Simulation summary

HSE06 on r2SCAN+rVV10 geometries gives anatase-phase TiO2 with 1 Bi substituted for Ti and 1 H inserted interstitially in a cell of 16 formula units (relaxed to zero stress, lowest-energy configuration sampled) (remark: the same calculation in r2SCAN+rVV10 missed its lab check; the rutile cell can't hold a distortion that may lower it; these methods wrongly put other TiO2 phases below rutile) an E_rel (rutile reference) of -76.2 meV per formula unit.
ωB97M-V/SMD//B3LYP-D4 predicts that Si–N bond cleavage by aqueous HF2⁻ in the silicon nitride cluster model Si(NHSiH3)2(NH2)-NHSiH3 (3 additional explicit water molecules, 1 M etchant, associative mechanism) (remark: this method missed its lab check) has an electronic energy change from the isolated reactants to intermediate 3 (adduct) of -39.2 kJ mol⁻¹.
HISS gives a threefold-coordinated Ga atom with one dangling bond and three N neighbours, near the interface between SiO2 and the polar faces of Al0.25Ga0.75N (0.6 Å into the Al0.25Ga0.75N from interface 1, the metal face, (0001), of Al0.25Ga0.75N against SiO2, total charge 0, reaction: Ga-H + H′2 → Ga-H′ + HH′) (remark: one path at one site in one model; not checked against measurements) an initial-state energy relative to the isolated neutral passivated site and gas-phase H2 of -0.11 eV and a product-state energy referenced to the isolated neutral passivated defect and gaseous H2 of -0.11 eV.
HSE06 gives P42/nmc-phase Hf0.75Zr0.25O2 whose cation sites are 12.5% Gd and whose O sites are 3.12% vacant, the vacancies compensating the dopant (cell and ions relaxed to zero stress, single Hf21Zr7Gd4O62 SQS cell) (remark: not checked against measurements; the tetragonal cell is distorted, and is tetragonal only on average; the cell is held, and may deform if free; nearer to cubic than to tetragonal) a one third of the trace of the optical dielectric tensor of 4.40.
optB88-vdW on rev-vdW-DF2 geometries gives an ordered monolayer of the sulfonic acid C8H18O3S (R-SO3H → RSO3* + H*, R = octyl, H* on a surface anion) on bare β-Ga2O3(010) (2.91 molecules per nm², 2 per cell) (remark: not checked against measurements; the uncoated surface has a lower, rebuilt form) a monolayer formation energy per molecule from the uncoated substrate and the vapor (negative values favorable) of -3.86 eV.
LC-ωPBE-D3(BJ)/SMD//B3LYP-D4 gives H2F3⁻-mediated cleavage of the Si-O bond of Si(OH)F2-OH in water (explicit solvation by 3 further H2O, 1 mol dm⁻³ etchant, associative mechanism as an alternative to the lowest route found) (remark: this method missed its lab check) a Gibbs free energy barrier at 25 °C (largest rise from the reactants or any preceding minimum) of 34.8 kJ mol⁻¹.
r2SCAN with a full core hole predicts that the mean spectrum of 8 random O atoms in amorphous InGaZnO4 of low density (5.53 g/cm³) (defect-free, quenched sample 7, 1 eV broadening, energy scale calibrated to ZnO's measured peak) (remark: such values missed their lab check; a learned potential made the glass) has a photon energy at which the O K-edge absorption cross section first reaches 0.25 Mb of 531.79 eV, a centre of gravity of the oxygen K-edge X-ray absorption spectrum over 528–548 eV of 538.48 eV and an oxygen K-shell absorption peak energy E_p (only peak) of 534.4 eV.
DD-PBE0 on HSE06 geometries gives the Y–H complex (Y_Hf–H_i) in monoclinic hafnium oxide (P21/c) (charge -1, spin 1/2, about C1 symmetry, nucleus: Hf with 7 O at 2.05 to 2.23 Å, 3.34 Å from the atom with the most spin) (remark: hardly checked against measurements for such a metal; this charge is never the stable one; the orbital term is left out, and may be large; the isotropic part lacks core polarization) an isotropic hyperfine coupling constant of ¹⁷⁷Hf of 17.4 MHz and a ¹⁷⁷Hf anisotropic hyperfine parameter b (A∥ = a + 2b) of -0.89 MHz.
r2SCAN on HSE06 geometries predicts that a Si dopant on an Y site in cubic yttrium oxide (Ia-3) (charge 0, spin 1/2, on the Y site with 6 O at a mean 2.28 Å, about C1 symmetry, nucleus: O with 4 Y at 2.25 to 2.30 Å, 4.2 Å from the atom with the most spin) (remark: this charge is never the stable one; in a test radical the isotropic part was over 25% off the all-electron value) has a ¹⁷O hyperfine coupling (A_xx + A_yy + A_zz)/3 of -9.53 MHz and an anisotropic part b of the ¹⁷O hyperfine interaction (A∥ = a_iso + 2b) of -2.17 MHz.
PBEsol ΔSCF on r2SCAN+rVV10 geometries gives an O atom (in C2HF3O2; bonded to H and C; donating an H bond to O) of reacted CF3COOH (turned into C3H4F3O2 (with CH3 from the slab, on Si)) on TMS-silylated amorphous SiO2 with 2.1 O-SiMe3 and 2.1 OH per nm² (adsorbed at a surface density of 0.69 × 10¹⁴ per cm²) (remark: not checked against measurements; one small patch, and a learned potential made the glass; the surface is metastable, as it has a lower form; other products may be lower) a binding-energy shift ΔE_b of the O 1s photoemission peak, taking O attached to both H and C in gas-phase CF3COOH as zero of -3.45 eV.
r2SCAN+rVV10 gives Si0.5Ge0.5(100)-p(2×2) buckled dimers + 8.2 Cl/nm² (adsorbed on the bare surface) (1.23 nm² surface cell) (remark: a rebuilt layer, which a real surface needn't reach; one random arrangement of the alloy) an average Bader charge on added Cl atoms coordinated to 1 Si of -0.77 e and an average Cl-Si distance for added Cl with 1 bonded Si neighbors of 2.063 angstrom.
DD-r2SCAN gives the Cl–Sc complex (Cl_O–Sc_Zr) in baddeleyite (zirconia) (lowest-energy structure taken separately for each charge) (remark: not checked against measurements) a P_min (q = 0), lowest principal value of the elastic dipole tensor P_ij (P > 0 for expansion) of -2.5 eV, a middle principal value of the elastic dipole tensor P_ij at q = 0 (positive = expands the crystal) of 7.5 eV and a largest principal value of the elastic dipole tensor in charge state 0 (positive for lattice expansion) of 19.3 eV.